Computed values

CdSn4Te5 (space group I4), (110) surface, 7.0 Å film | HSE06 hybrid DFT (remark: doubtful: it includes the strain energy of another functional's geometry) | surface energy per unit area 0.19 J m-2
LaZrCu(001) slab (space group Cmcm, No. 63), 7.4 Å slab | HSE06 hybrid DFT (remark: doubtful: it includes the strain energy of another functional's geometry) | surface energy per unit area 1.21 J m-2